Computed values

We ran ωB97M-V without VV10//ωB97X-D3(BJ) on gaseous SnCl4(NCMe) (name: (acetonitrile)tetrachlorotin) (remark: not checked against measurements) and found that its static electronic polarizability (α_xx + α_yy + α_zz)/3 is 18.5 Å^3.
When gaseous GaH2(NEt2) (name: (diethylamido)dihydridogallium) is calculated with ωB97M-V without VV10//ωB97X-D3(BJ) (remark: not checked against measurements), the static electronic polarizability (α_xx + α_yy + α_zz)/3 is 13.6 Å^3.
We ran ωB97M-V without VV10//ωB97X-D3(BJ) on gaseous CdH2 (name: cadmium dihydride) (remark: not checked against measurements) and found that its static electronic polarizability (α_xx + α_yy + α_zz)/3 is 5.26 Å^3.
We ran ωB97M-V without VV10//ωB97X-D3(BJ) on gaseous GeH2(NH3) (name: amminedihydridogermanium) (remark: not checked against measurements) and found that its static electronic polarizability (α_xx + α_yy + α_zz)/3 is 8.21 Å^3.
We ran ωB97M-V without VV10//ωB97X-D3(BJ) on gaseous IrCl2(OH) (name: dichloro(hydroxo)iridium) (remark: not checked against measurements; a ground state's spin is unsure) and found that its static electronic polarizability (α_xx + α_yy + α_zz)/3 is 11.0 Å^3.
We ran ωB97M-V without VV10//ωB97X-D3(BJ) on gaseous TiO (name: titanium monoxide) (remark: not checked against measurements) and found that its static electronic polarizability (α_xx + α_yy + α_zz)/3 is 13.7 Å^3.
When gaseous ReO2Cl3 (name: trichlorodioxorhenium) is calculated with ωB97M-V without VV10//ωB97X-D3(BJ) (remark: not checked against measurements), the static electronic polarizability (α_xx + α_yy + α_zz)/3 is 13.7 Å^3.
We ran ωB97M-V without VV10//ωB97X-D3(BJ) on gaseous SnF2Br (name: bromodifluorotin) (remark: not checked against measurements) and found that its static electronic polarizability (α_xx + α_yy + α_zz)/3 is 9.10 Å^3.
We ran ωB97M-V without VV10//ωB97X-D3(BJ) on gaseous POI (name: iodooxophosphorus) (remark: not checked against measurements) and found that its static electronic polarizability (α_xx + α_yy + α_zz)/3 is 9.59 Å^3.
When gaseous B(O)H (name: hydridooxoboron) is calculated with ωB97M-V without VV10//ωB97X-D3(BJ) (remark: not checked against measurements), the static electronic polarizability (α_xx + α_yy + α_zz)/3 is 2.51 Å^3.
When gaseous AlMe(SH) (name: methyl(sulfanyl)aluminium) is calculated with ωB97M-V without VV10//ωB97X-D3(BJ) (remark: not checked against measurements), the static electronic polarizability (α_xx + α_yy + α_zz)/3 is 11.2 Å^3.
When gaseous MoO(Me-amd)2 (name: bis(N,N'-dimethylacetamidinato)oxomolybdenum) is calculated with ωB97M-V without VV10//ωB97X-D3(BJ) (remark: not checked against measurements), the static electronic polarizability (α_xx + α_yy + α_zz)/3 is 25.1 Å^3.
We ran ωB97M-V without VV10//ωB97X-D3(BJ) on gaseous HfPh(OMe)3 (name: trimethoxo(phenyl)hafnium) (remark: not checked against measurements) and found that its static electronic polarizability (α_xx + α_yy + α_zz)/3 is 24.6 Å^3.
When gaseous SeOBr2 (name: dibromooxoselenium) is calculated with ωB97M-V without VV10//ωB97X-D3(BJ) (remark: not checked against measurements), the static electronic polarizability (α_xx + α_yy + α_zz)/3 is 12.0 Å^3.
When gaseous AlMe(NiPr2) (name: (diisopropylamido)(methyl)aluminium) is calculated with ωB97M-V without VV10//ωB97X-D3(BJ) (remark: not checked against measurements), the static electronic polarizability (α_xx + α_yy + α_zz)/3 is 20.2 Å^3.
We ran ωB97M-V without VV10//ωB97X-D3(BJ) on gaseous BMe2Et (name: ethyldimethylborane) (remark: not checked against measurements) and found that its static electronic polarizability (α_xx + α_yy + α_zz)/3 is 9.87 Å^3.